First-principles data

trigonal calcium osmium hydride (Ca2OsH6) (space group P-3m1, No. 164) / r²SCAN / formation energy: -0.56 eV/atom
monoclinic ordered Ga1.125Al0.875O3 (space group Pm, No. 6) / r²SCAN / formation energy: -2.62 eV/atom
monoclinic rubidium indium hafnium oxide (Rb2In2HfO6) (space group C2/m, No. 12) / r²SCAN / formation energy: -2.28 eV/atom
rhombohedral lithium zinc sulfide (Li2ZnS2) (space group R3m, No. 160) / r²SCAN / formation energy: -1.28 eV/atom